Calculated properties

At the r²SCAN+rVV10 level, P63/mmc MnBi(10-10) on P4/mmm SrNb4O6(001) shows an ideal work of separation (W_sep) of 0.889 J/m2, a shortest distance across the interface of 3.27 angstrom and a ΔΦ (film relative to the substrate) of 3.04 eV.